| compound | case | method | remark | log10 θeq of the intact molecule at 250 °C, neglecting reactions |
|---|---|---|---|---|
| amorphous SiO2 with 4.1 OH/nm² | chlorotrimethylsilane adsorbed, 1.45 nm² cell, gas at 10 Pa | transition-state theory on optB88-vdW//r2SCAN+rVV10 | not checked against measurements; one patch of a glass that a learned potential made; the slab has a lower form | -2.7 |
| amorphous Al2O3 with 7.2 OH per nm² | diethyl disulfide adsorbed, 1.11 nm² cell, gas at 10 Pa | transition-state theory on r2SCAN+rVV10 | not checked against measurements; one patch of a glass that a learned potential made; the slab has a lower form | -3.5 |
| amorphous Si3N4 with 4.3 NH2 and 4.3 NH per nm² | PH3 adsorbed, 1.16 nm² cell, gas at 10 Pa | transition-state theory on rev-vdW-DF2//r2SCAN+rVV10 | not checked against measurements; one patch of a glass that a learned potential made; the slab has a lower form | -8.4 |
| bare (0001) face of ruthenium | bis(ethylcyclopentadienyl)ruthenium adsorbed on a full inhibitor layer of pivalic acid (bound by tBuCOOH → C5H9O2* + ½ H2; 3.8 per nm²), 1.57 nm² cell, gas at 10 Pa | transition-state theory on rev-vdW-DF2//r2SCAN+rVV10 | not checked against measurements; with estimated vibrations | -9.6 |